the lanthanum zinc tin germanide La$_2$Zn$_6$SnGe$_2$ in #38 was studied in LAK (remark: doubtful: it includes the strain energy of another functional's geometry), where its energy relative to the composition-weighted average of La$_2$Zn$_6$Ge$_3$ and La$_2$Zn$_6$Sn$_3$ in their P-62m forms equals 10.70 meV per atom.